amorphous HfO2 film surface with an areal OH density of 6.7/nm², diethylzinc adsorbed on a full inhibitor layer of (dimethylamino)trimethylsilane (bound by SiMe3(NMe2) + H* → SiC3H9* + C2H7N; 2.5 per nm²), 1.19 nm² supercell, gas pressure 10 Pa
functional: transition-state theory on HSE06-D3(BJ)//r2SCAN+rVV10
remark: not checked against measurements; one patch of a glass that a learned potential made; with estimated vibrations
log10 of the equilibrium fractional coverage by the intact molecule at 250 °C, ignoring reactions: -7.4